First-principles data

| Crystal | Symmetry | Method | Result |
|---|---|---|---|
| VTeS | P3m1 | r2SCAN+rVV10 | first-neighbor distance r(V–S) 2.34 angstrom; first-neighbor distance r(V–Te) 2.77 angstrom |
| In4AsP3 | #215 | r2SCAN+rVV10 | first-neighbor distance r(In–P) 2.56 angstrom; first-neighbor distance r(In–As) 2.61 angstrom |
| PtP2O7 | P21/c | r2SCAN | first-neighbor distance r(P–O) 1.52 angstrom; first-neighbor distance r(Pt–O) 1.98 angstrom |
| 1T-HfSe2 | #164 | r2SCAN+rVV10 | first-neighbor distance r(Hf–Se) 2.67 angstrom |